First-principles data

With r²SCAN, we obtain for a (100) slab of cubic VFeSb an E_vac − E_F of 3.59 eV.
Experiment gives LiGaS2 (Pna21) a band gap of 4.15 eV. Calculations on lithium gallium sulfide (LiGaS2) in I-42d, #122 with HSE yield a calculated smallest direct band-gap energy E_g,dir of 4.27 eV.
Calculations on Sc3Os2Tl intermetallic in P4/mmm, #123 with r²SCAN yield a volume per atom of 18.6 Å³/atom.
With r2SCANh, we obtain for Pb24Ti7SnO40 in P1 a calculated bandgap of 3.52 eV.